Within r2SCAN+rVV10, EuFI in #166 (remark: the magnetic order is undecided) is found to have a site magnetic moment (max.) of 6.72 Bohr magnetons, a μ_0M_s of 0.96 T and a min(E_non-FM) − EFM of 0.0 meV per magnetic atom.

Cs2LiScI6 in R-3m was studied in r2SCAN+rVV10, where its net spin moment equals 0.00 Bohr magnetons per atom.